Simulation summary

amorphous InGaZnO4 (cooled at 3 K/ps), Ga atom (neighbours O at 1.81, 1.82 and 1.86 Å; H at 1.61 Å; nearest metal Zn at 2.98 Å; 1.61 Å from the defect) at an O vacancy holding one H (charge +1; as H on metal; the missing O was bonded to 2 Ga and 1 Zn; nearest metals Ga at 1.7 Å, Zn at 1.8 Å, Ga at 2.1 Å, Zn at 3.6 Å and In at 3.6 Å) / r2SCAN (remark: such values missed their lab check; a learned potential made the glass; includes a lasting rearrangement of the glass) / ⁷¹Ga quadrupole coupling constant (C_Q): -10.0 MHz / η (EFG): 0.75
amorphous oxide with a metal composition of In:Ga:Zn = 2:3:1, Ga atom (with a share of the trapped electrons; neighbours O at 1.82, 1.91 and 1.92 Å; nearest metal In at 2.69 Å; 1.37 Å from the defect) at an O vacancy (charge 0; the missing O was bonded to 1 In, 1 Ga and 1 Zn; nearest metals Ga at 1.4 Å, Zn at 2.0 Å, In at 2.0 Å, In at 3.3 Å and Zn at 3.4 Å) / LAK on r²SCAN geometries (remark: such values missed their lab check; a learned potential made the glass) / ⁷¹Ga quadrupole coupling constant (C_Q): 26.9 MHz / η (EFG): 0.46
amorphous indium gallium oxide with an atomic In:Ga ratio of 1:1, Ga atom (bonded to 4 O; 3.34 Å from the defect) at interstitial H (charge -1; as a hydroxyl; nearest metals Ga at 2.6 Å, In at 2.6 Å, In at 2.6 Å, In at 2.7 Å and In at 3.2 Å) / LAK on r²SCAN geometries (remark: such values missed their lab check; a learned potential made the glass; it may ionize in a larger cell; metals trap two of the electrons, and in HSE06 such forms are almost never as stable as charge +1) / ⁷¹Ga quadrupole coupling constant (C_Q): -20.5 MHz
amorphous gallium zinc oxide with an atomic Ga:Zn ratio of 5:1, Ga atom (with a share of the trapped electrons; neighbours O at 1.90, 1.91 and 2.09 Å; nearest metal Ga at 2.54 Å; 1.79 Å from the defect) at an O vacancy holding one H (charge -1; as H on metal; the missing O was bonded to 2 Ga and 1 Zn; nearest metals Ga at 1.2 Å, Ga at 1.8 Å, Zn at 2.5 Å, Ga at 3.3 Å and Ga at 3.3 Å) / LAK on r²SCAN geometries (remark: such values missed their lab check; a learned potential made the glass; metals trap two of the electrons, and in HSE06 such forms are almost never as stable as charge +1) / ⁷¹Ga quadrupole coupling constant (C_Q): -33.0 MHz / η (EFG): 0.72
amorphous oxide with a metal composition of In:Ga:Zn = 1:1:2, Ga atom (bonded to 4 O at 1.82 to 1.87 Å) (the higher in coupling of 2 such), pristine, quenched model 6 / r2SCAN (remark: such values missed their lab check; a learned potential made the glass; the sign means little, as η is near 1) / ⁷¹Ga quadrupole coupling constant (C_Q): 14.5 MHz / η (EFG): 0.90
amorphous oxide with a metal composition of In:Ga:Zn = 5:1:6, Ga atom (neighbours O at 1.81, 1.87, 1.93 and 1.98 Å; H at 1.83 Å; nearest metal In at 3.01 Å; 1.83 Å from the defect) at an O vacancy holding one H (charge +1; as H on metal; the missing O was bonded to 1 In, 1 Ga and 2 Zn; nearest metals Ga at 1.8 Å, Zn at 2.0 Å, In at 2.1 Å, Zn at 2.7 Å and Zn at 3.0 Å) / LAK on r²SCAN geometries (remark: such values missed their lab check; a learned potential made the glass) / ⁷¹Ga quadrupole coupling constant (C_Q): 15.4 MHz / η (EFG): 0.77
amorphous Ga2O3, Ga atom (bonded to 4 O; 3.45 Å from the defect) at an O vacancy holding one H (charge -1; as H on metal; the missing O was bonded to 3 Ga; nearest metals Ga at 1.5 Å, Ga at 1.7 Å, Ga at 2.2 Å, Ga at 2.9 Å and Ga at 3.4 Å) / HSE06 on r²SCAN geometries (remark: such values missed their lab check; a learned potential made the glass; metals trap two of the electrons, and in HSE06 such forms are almost never as stable as charge +1; includes a lasting rearrangement of the glass) / ⁷¹Ga quadrupole coupling constant (C_Q): -23.6 MHz
amorphous Ga-Zn oxide (Ga:Zn = 1:1), Ga atom (with a share of the trapped electrons; neighbours O at 1.82, 1.89 and 1.90 Å; nearest metal Zn at 2.41 Å; 2.09 Å from the defect) at an O vacancy holding one H (charge -1; as H on metal; the missing O was bonded to 2 Ga and 2 Zn; nearest metals Zn at 1.9 Å, Ga at 2.1 Å, Ga at 2.1 Å, Zn at 2.2 Å and Zn at 3.2 Å) / HSE06 on r²SCAN geometries (remark: such values missed their lab check; a learned potential made the glass; metals trap two of the electrons, and in HSE06 such forms are almost never as stable as charge +1; the sign means little, as η is near 1) / ⁷¹Ga quadrupole coupling constant (C_Q): -16.7 MHz / η (EFG): 0.89